r2SCAN ΔSCF gives an O atom (neighbours Zn at 2.04 Å (which has 4 O), In at 2.12 Å (5 O), In at 2.31 Å (5 O); 2.66 Å from the defect) at interstitial H (charge -1; as H on metal; nearest metals In at 1.9 Å, In at 2.0 Å, In at 2.2 Å, In at 3.0 Å and Zn at 3.3 Å) in amorphous In-Zn-O with In:Zn = 2:1 (remark: not checked against measurements; a learned potential made the glass; usually not the lowest form at this charge; includes a lasting rearrangement of the glass; without the cell's charged background, about 0.2 eV higher per unit of positive charge) an O 1s core-level shift (CLS) from the mean O binding energy in the pristine film of -0.77 eV.
harmonic transition-state theory on r2SCAN+rVV10//rev-vdW-DF2 gives the reaction Hf(cyclo[CCHCHCHCH])(Cp)* → Hf(cyclo[CCHCHCHCH])* + (Cp)* on Hf/N-terminated HfN(100) (remark: the same calculation in rev-vdW-DF2 missed its lab check on barriers; a lower minimum than the products' lies just after the saddle; DFT didn't follow the whole path) a log10 of the reverse rate constant in s⁻¹ at 300 °C, per site at unit coverages of 7.7.
r²SCAN gives a pair of carbon and hydrogen interstitials in RuAl [Pm-3m] (CsCl type structure, 108-site supercell, 2.84 Å apart, sharing 1 host neighbour, C beside 2 Al and 4 Ru, H beside 2 Ru and 2 Al) (remark: not checked against measurements) a binding energy (positive for attraction) of -0.045 eV.
rev-vdW-DF2//r2SCAN+rVV10 gives the reaction Sn* + 4 F* + 3 HCOOH(g) → Sn vacancy + SnF(HCOO)3(g) + 3 HF(g) at a top Sn atom (originally bonded to 6 F) on (001) SnF4 (1.65 nm² cell) (remark: r2SCAN+rVV10 missed its lab check on which materials etch) an energy of the overall reaction per atom removed of 2.82 eV.
RPBE on r2SCAN geometries predicts that one impact of a neutral 25 eV Ar atom on initially bare Si(100), with buckled dimers (p(2×2)), after adding 13.5 F per nm² (incident along the normal, aimed at a point 0.1 Å from the highest atom, which is F, on a line that passes 0.10 Å from F 1.0 Å above the top and 1.01 Å from Si 0.2 Å below the top, slab at 0 K, at the moment of the greatest force on the projectile) (remark: not checked against measurements; one trajectory, not a mean) has a potential energy relative to the slab at rest and the projectile at infinity of 9.82 eV.
TASK on r2SCAN geometries gives heavily doped InGaZnO4 (R3m) in which 3.1×10²¹ lead atoms per cm³ replace 25% of the gallium atoms (crystal with Ga and Zn in separate layers, periodic array of neutral dopants, at the undoped r2SCAN lattice, no spin-orbit coupling) (remark: not checked against measurements; its carriers are neither clearly free nor bound) an EV(doped) − EV(undoped) with the host cores aligned of -0.001 eV, an unfolded spectral weight of the valence band maximum of 92 %, a lead character of the valence band edge of 0.2 % and an energy of the minority-spin valence band edge relative to the majority-spin edge of 0.040 eV.
r2SCAN+rVV10 predicts that the reaction HCl(g) → HCl(surface, split or whole) on NH2/NH3-terminated GaN(0001) (3:1, one ligand on every top Ga) after HCl adsorption at 3.8 nm⁻² (1.05 nm² cell) (remark: not checked against measurements; a rebuilt layer, which a real surface needn't reach; the polar slab has an unscreened field) has an average ΔE of reaction over the coverage range from zero to the present coverage of -1.52 eV and a mean reaction energy between 1.9 nm⁻² and this coverage of -1.46 eV.
optB88-vdW//rev-vdW-DF2 predicts that the reaction H2O* + Cl* → HCl* + OH* on Ni/Si-terminated NiSi(010) (axes b < a < c) (remark: the same calculation in rev-vdW-DF2 missed its lab check; the top lies below the separated reactants or products) has an activation energy Ea (reference: reactants adsorbed separately) of 0.38 eV.
optB88-vdW//rev-vdW-DF2 gives SiClI2* → SiClI* + I* on the Sc/Si-terminated ScSi(010) surface (lattice constants c < a < b) (remark: the same calculation in rev-vdW-DF2 missed its lab check; further bonds break past the saddle) an intrinsic activation energy of the surface step, from the adsorbed reactant of 0.02 eV.
PBEsol on r2SCAN geometries predicts that Si on Ti's site (0.5 Å outside the electrode's outer plane; nearest its centre are Si at 0.0 Å, O at 1.7 Å and N at 1.8 Å) in a stack of MIM structure with a monoclinic HfO2(010) dielectric and TiN(001) electrodes (remark: atoms' shifts narrowly missed their lab check; one small model of the interface; the stack has a lower, rebuilt form) has a defect-induced O 1s BE shift in the initial-state approximation (one atom, 1.7 Å from the defect center) of 0.51 eV, a defect-induced initial-state N 1s binding-energy shift averaged over 2 atoms 1.8 Å from the defect center of -0.21 eV, a defect-induced N 1s BE shift in the initial-state approximation (one atom, 1.9 Å from the defect center) of -0.06 eV, a defect-induced N 1s BE shift in the initial-state approximation (one atom, 2.6 Å from the defect center) of -0.37 eV, a defect-induced N 1s BE shift in the initial-state approximation (one atom, 2.7 Å from the defect center) of -0.42 eV and a defect-induced Ti 2p BE shift in the initial-state approximation (one atom, 2.8 Å from the defect center) of -0.06 eV.
rev-vdW-DF2 gives the elementary step SiH3Cl* → SiH2Cl* + H* on TaSi2(10-12) (Si termination) with N(CH3)2 pre-adsorbed at 3.9 per nm² (1.53 nm² cell) (remark: not checked against measurements; a pose with a barely broken bond is lower; an adsorbed state may be short-lived; the surface itself rearranges; the layer rearranges into a higher form than its reference, and a lower one may exist) a ΔE_rxn (species adsorbed separately) of -0.48 eV.
rev-vdW-DF2 gives the dissociation of adsorbed HCOOH into adsorbed HCOO and H on N(CH3)2-precovered Mo(321) (3.6 N(CH3)2 per nm²) (1.11 nm² cell) (remark: not checked against measurements) a ΔE_rxn (species adsorbed separately) of -1.44 eV.
r2SCAN+rVV10 predicts that the reaction O-H* + Sn(NMe2)4 → O-Sn(NMe2)3* + HNMe2 (first ligand exchange) on hydroxylated β-Ga2O3 (010) with 5.8 on-top OH/nm² and 5.8 bridging OH/nm² (1.37 nm² cell) (remark: this method missed its lab check on barriers; a lower path may exist; the path ends above the lowest product, and the step's own rise may be far lower) has an overall Ea (max. rise from any state to a later state, incl. desorption) of 0.69 eV.
RPBE ΔSCF on r2SCAN+rVV10 geometries gives a Br atom (bonded to 3 Ir of the surface) of reacted TiBr4 (split into Br3Ti (on Ir and O) and Br (on Ir)) on Ir(111) with one fcc-bound O atom per four top-layer Ir atoms (2×2 periodicity) (coverage 0.98 per nm²) (remark: its lab check passed, but had no case like this; other products may be lower) a binding energy of the Br 3d5/2 photoemission line (zero at the Fermi level, calibrated using one measured line) of 69.09 eV.
r²SCAN gives the Sn-S pair (Sn_Hf–S_O) in m-HfO2 (charge -2, on the O site with 3 Hf at 2.04 to 2.14 Å) (remark: such values missed their lab check, which had only other elements; the frozen core may make Hf's shifts 10 to 20% too large) a Hf 4f initial-state CLS (binding-energy scale, perfect-crystal reference) of one atom at a distance of 2.7 Å from the defect centre of -0.48 eV, a Hf 4f initial-state CLS (binding-energy scale, perfect-crystal reference) of one atom at a distance of 2.8 Å from the defect centre of -0.51 eV and a Hf 4f initial-state CLS (binding-energy scale, perfect-crystal reference) of one atom at a distance of 4.1 Å from the defect centre of -0.32 eV.
DD-PBE0 on HSE06 geometries gives the H-Y pair (H_i–Y_La) in A-La2O3 (charge 0, spin 1/2, about Cs symmetry, nucleus: La with 7 O at 2.35 to 2.74 Å, 4.81 Å from the atom with the most spin, mean of 2 alike) (remark: this charge is never the stable one) a Voronoi spin population of the atom of 0.004 electrons.